Computed values

formula	space group	case	theory	remark	result
H-decorated Σ3(112)/[1-10] STGB in fcc-Al	-	interstitial solute, 5.12×10¹⁴ atoms/cm²	LAK + Landauer transport	the same calculation in r2SCAN missed its lab check on pure metals' clean boundaries; the solute changed the boundary's structure; may not be converged	specific resistance added to the clean boundary's 0.104 fΩ m²; specific resistance 0.454 fΩ m²; mean electron reflection probability 38.6 %; Landauer conductance per area 0.8504 ×10¹⁵ S/m²
GaAl7N8	Cm	Re on Ga's site, an ordered alloy	r2SCAN	-	distance from the Re atom to its nearest neighbour, N (charge +1) 1.95 Å; displacement of the Re atom from the lattice site (charge +1) 0.27 Å; distance from the Re atom to its nearest neighbour, N (charge 0) 2.02 Å; displacement of the Re atom from the lattice site (charge 0) 0.42 Å; distance from the Re atom to its nearest neighbour, N (charge -1) 2.08 Å; displacement of the Re atom from the lattice site (charge -1) 0.16 Å
bare monoclinic HfO2(001)	-	surface Hf atom (bonded to 6 O, and to Cl of the adsorbate; 1.1 Å below the adsorbate-free surface's top heavy atom; one of 2 alike) beside intact adsorbed SiCl4, coverage 0.95 per nm²	HSE06 ΔSCF on r2SCAN+rVV10 geometries	its lab check passed, but had no case like this; the surface is metastable, as it has a lower form; its calibration, in a metal, may not carry over; at best metastable, as a reacted form is lower; less sure for a transition metal in a compound	core-level Hf 4f7/2 binding energy (from the vacuum level of the adsorbate-free surface, calibrated to one measured line) 22.31 eV
monoclinic ZrO2	-	(V_O + La_Zr) complex, charge -2, spin 1/2, on the O site with 3 Zr at a mean 2.09 Å, about C1 symmetry, nucleus: Zr with 6 O at 2.16 to 2.46 Å, with the most spin	HSE06	hardly checked against measurements for such a metal; much of the isotropic part may be the PAW potential's error; the isotropic part is numerically unsure by about 3 MHz; the orbital term is left out, and may be large; the isotropic part lacks core polarization	principal ⁹¹Zr hyperfine value (smallest in size) 0.57 MHz; principal ⁹¹Zr hyperfine value (middle in size) -36.2 MHz; principal ⁹¹Zr hyperfine value (largest in size) -39.8 MHz